Simulation summary

DFT (PBEsol) gives HfTi3N5 in Cmcm a crystallographic density D_x of 7.26 g/cm^3, a decomposition energy ΔE_d (compound minus competing phases) of 16 meV/atom and a density of states at the Fermi energy of 0.28 per eV per atom.

r2SCAN+rVV10 predicts that MgS3Te in R3c has a crystallographic density D_x of 3.65 g/cm^3, a decomposition energy ΔE_d (compound minus competing phases) of 100 meV/atom and an E_coh per atom of 3.29 eV atom⁻¹.

DFT (r2SCAN) predicts that GeIrLu in Pnma has a crystallographic density D_x of 13.70 g/cm^3, a decomposition energy ΔE_d (compound minus competing phases) of -45 meV/atom, an E_coh per atom of 6.13 eV atom⁻¹ and a density of states at the Fermi energy of 0.276 per eV per atom.

DFT (r2SCAN) gives Se3SnY in Imm2 a crystallographic density D_x of 5.11 g/cm^3, a decomposition energy ΔE_d (compound minus competing phases) of 126 meV/atom, an E_coh per atom of 4.18 eV atom⁻¹ and a density of states at the Fermi energy of 0.58 per eV per atom.

DFT (r2SCAN) predicts that GdKNaS4Sc in P21/m has a crystallographic density D_x of 3.52 g/cm^3, a decomposition energy ΔE_d (compound minus competing phases) of 25 meV/atom and an E_coh per atom of 4.78 eV atom⁻¹.

DFT (r2SCAN) predicts that LaLu2N11Si6 in P4bm has a crystallographic density D_x of 5.54 g/cm^3, a decomposition energy ΔE_d (compound minus competing phases) of 49 meV/atom and an E_coh per atom of 6.14 eV atom⁻¹.

DFT (r2SCAN) gives ZrPd6In in Fm-3m a crystallographic density D_x of 10.98 g/cm^3, an E_coh per atom of 4.75 eV atom⁻¹ and a density of states at the Fermi energy of 0.258 per eV per atom.

DFT (r2SCAN) predicts that tin monophosphide in P-3m1 has a crystallographic density D_x of 4.89 g/cm^3, a decomposition energy ΔE_d (compound minus competing phases) of 60 meV/atom, an E_coh per atom of 3.32 eV atom⁻¹ and a density of states at the Fermi energy of 0.16 per eV per atom. In the lab, SnP (hexagonal) shows a density of 4.98 g/cm³ (298 K).

DFT (PBEsol) gives InOPd2Ti3 in Fd-3m a crystallographic density D_x of 7.99 g/cm^3, a decomposition energy ΔE_d (compound minus competing phases) of 55 meV/atom and a density of states at the Fermi energy of 0.75 per eV per atom.

DFT (PBEsol) predicts that B6HfMg2 in Cmmm has a crystallographic density D_x of 5.64 g/cm^3 and a density of states at the Fermi energy of 0.18 per eV per atom.

DFT (r2SCAN) predicts that Be3Ge3O13Zn4 in P-43n has a crystallographic density D_x of 4.48 g/cm^3, a decomposition energy ΔE_d (compound minus competing phases) of 43 meV/atom and an E_coh per atom of 4.87 eV atom⁻¹.

DFT (PBEsol) predicts that CaTm5MgS8 in Immm has a crystallographic density D_x of 6.34 g/cm^3, a decomposition energy ΔE_d (compound minus competing phases) of 57 meV/atom and a density of states at the Fermi energy of 0.24 per eV per atom.

DFT (r2SCAN) gives KNa2AlF6 in R3 a crystallographic density D_x of 2.97 g/cm^3, a decomposition energy ΔE_d (compound minus competing phases) of 27 meV/atom and an E_coh per atom of 4.60 eV atom⁻¹.

DFT (r2SCAN) predicts that Al5CuRe8 in P4mm has a crystallographic density D_x of 14.32 g/cm^3, a decomposition energy ΔE_d (compound minus competing phases) of 32 meV/atom, an E_coh per atom of 6.14 eV atom⁻¹ and a density of states at the Fermi energy of 0.34 per eV per atom.

DFT (r2SCAN) gives Ga4Te11Zn9 in Cm a crystallographic density D_x of 5.50 g/cm^3, a decomposition energy ΔE_d (compound minus competing phases) of 26 meV/atom and an E_coh per atom of 2.54 eV atom⁻¹.

r2SCAN+D4 predicts that PbBi3 in R-3m has a crystallographic density D_x of 9.95 g/cm^3, a decomposition energy ΔE_d (compound minus competing phases) of 27 meV/atom and a density of states at the Fermi energy of 0.42 per eV per atom.